Calculated properties

Q: What does DFT-r2SCAN give for I bound to the Ti vacancy in TiAlN2 [I41/amd] (I next to 6 N and 3 Ti, one Al atom moved from its own site to a site of Ti)?
A: The I Bader charge is 0.78 e and the V_Bader(I) is 15.5 Å³.

Q: What does r2SCAN+rVV10 give for a free-standing (001) film of 6 cation layers cut from polar orthorhombic (Pca21) ZrO2 (polar axis c, with 1 H2O taken up on each face per 27 Å² cell, faces named by its polarization as cut) (remark: not checked against measurements; the film left that phase as it relaxed, and what it became depends on the search; sensitive to the arrangement of H; the k-mesh can miss a band edge)?
A: The E_ea (positively polarised face) is 2.36 eV.

Task: estimate the PBEsol on r2SCAN+rVV10 geometries result for a slab model of the monoclinic Hf0.5Zr0.5O2 (011) surface (P21/c, free-standing, 8 cation layers) (Hf and Zr in alternate planes, with 3 HF taken up on each face per 38 Å² cell) (remark: not checked against measurements; sensitive to the arrangement of H).
Answer: magnitude of the vacuum-level offset between the two faces 0.06 eV

Q: What does HISS give for H interstitial near SiO2 on both polar faces of GaN (1.6 Å into the amorphous SiO2 from interface 1, the Ga face, (0001), of GaN against SiO2, bonded to 1 O at charge +1, bonded to 1 Ga at charge -1) (remark: one site in one model; the same calculation in HSE06 missed its lab check)?
A: The ε(+1/-1) − E_VBM, GaN is 2.90 eV.

Q: What does DFT-PBEsol give for a single nickel adatom on rhodium (111) subjected to 1.5% in-plane biaxial compression (remark: not checked against measurements; functionals disagree on its spin)?
A: The minimum activation energy for surface diffusion by hopping is 0.152 eV.

Task: estimate the B3LYP-D4/C-PCM result for the second intermediate in the aqueous cleavage of the Zr-O bond of ZrF3-OSi(OH)3 (a cluster model of a silicate of Zr) by HF2⁻ (3 further explicit waters, etchant at 1 mol/L, a path on which the metal first binds the new group; at this point: with the bond whole and a new group other than water on the metal).
Answer: length of the Zr–O bond to the leaving group 2.055 Å

Q: What does DFT-PBEsol give for a perovskite CaTiO3/CaHfO3 (001) superlattice (1 and 1 cation planes in turn, stress-free) (remark: not checked against measurements)?
A: The excess energy over a mechanical mixture of 0.5 perovskite CaTiO3 and 0.5 perovskite CaHfO3 is 61.0 meV per formula unit.

Q: What does DD-RSH-CAM give for selenium at the oxygen position in zircon-type ZrSiO4 (remark: this charge state isn't settled)?
A: The nearest-neighbour Se–Si distance, charge state 0 is 2.10 Å, the displacement of Se from the lattice site in charge state 0 is 0.38 Å, the nearest-neighbour Se–Zr distance, charge state -2 is 2.44 Å and the displacement of Se from the lattice site in charge state -2 is 0.30 Å.